Computed values

Crystal  Functional  Shortest distance across the interface [angstrom]  Interface dipole Δ [eV]
tetragonal MoSi2 (101)/rhombohedral MgPSe3 (0001) interface  r2SCAN+rVV10  2.36  0.47
tetragonal TiH2 (101)/tetragonal AlGaAs2 (112) [zincblende (110)] interface  r2SCAN+rVV10  1.84  -0.15
full-Heusler Co2FeAl (110)/cubic La2Hf2O7 (110) interface  r2SCAN+rVV10  1.91  1.53
trigonal Sb2Te (0001)/rhombohedral YOF (0001) interface  r2SCAN+rVV10  3.17  0.15